Calculated properties

[r2SCAN+rVV10] Ni_6 on clean NiAl(110), lowest-energy isomer identified, without surface reaction (remark: this method missed its lab check; a larger cell may hold a lower, longer shape): fragmentation energy into adsorbed clusters of 4 and 2 atoms = 1.00 eV
[HSE06+D3(BJ)//r2SCAN+rVV10] rhodium cluster (n = 6) on a monolayer MoSe₂ support, lowest-energy isomer identified, without surface reaction (remark: the same calculation in r2SCAN+rVV10 missed its lab check; rests on an intact structure that is metastable against reacting with the surface): fragmentation energy into adsorbed clusters of 4 and 2 atoms = 1.68 eV
[HSE06+D3(BJ)//r2SCAN+rVV10] Ru6 on S-deficient monolayer MoS₂ (freestanding, one S vacancy per 16 top S sites), lowest-energy isomer identified, without surface reaction (remark: the same calculation in r2SCAN+rVV10 missed its lab check; each separated part has a vacancy of its own; rests on an intact structure that is metastable against reacting with the surface): fragmentation energy into adsorbed clusters of 4 and 2 atoms = 0.71 eV
[HSE06+D3(BJ)//r2SCAN+rVV10] a 6-atom Ir cluster on monolayer WS2, lowest form found, unreacted with the surface (remark: the same calculation in r2SCAN+rVV10 missed its lab check; rests on an intact structure that is metastable against reacting with the surface; the program warned about an electronic state): fragmentation energy into adsorbed clusters of 4 and 2 atoms = 3.87 eV
[r2SCAN+rVV10] a 6-atom Rh cluster on Ru(0001), lowest form found, unreacted with the surface (remark: this method missed its lab check; a larger cell may hold a lower, longer shape; the program warned about an electronic state): fragmentation energy into adsorbed clusters of 4 and 2 atoms = 1.40 eV
[r2SCAN+rVV10] Mo6 cluster on Ir(111), lowest-energy isomer identified, without surface reaction (remark: this method missed its lab check; rests on an intact structure that is metastable against reacting with the surface): fragmentation energy into adsorbed clusters of 4 and 2 atoms = 1.02 eV
[r2SCAN+rVV10] iridium cluster (n = 6) on a monolayer WSe₂ support, lowest-energy isomer identified, without surface reaction (remark: this method missed its lab check; rests on an intact structure that is metastable against reacting with the surface): fragmentation energy into adsorbed clusters of 4 and 2 atoms = 4.99 eV
[DFT-PBEsol] Ta_6 on TiN(111) with the next N plane completely substituted by O, lowest-energy isomer identified, without surface reaction (remark: the same calculation in r2SCAN+rVV10 missed its lab check; a much lower form may have been missed; a larger cell may hold a lower, longer shape; rests on an intact structure that is metastable against reacting with the surface; an idealized termination): fragmentation energy into adsorbed clusters of 4 and 2 atoms = 3.98 eV
[HSE06+D3(BJ)//r2SCAN+rVV10] In ad-cluster of 6 atoms on Si(111) with full H termination, one H to each top Si atom, lowest-energy isomer identified, without surface reaction (remark: the same calculation in r2SCAN+rVV10 missed its lab check; a larger cell may hold a lower, longer shape; rests on an intact structure that is metastable against reacting with the surface): fragmentation energy into adsorbed clusters of 4 and 2 atoms = 1.80 eV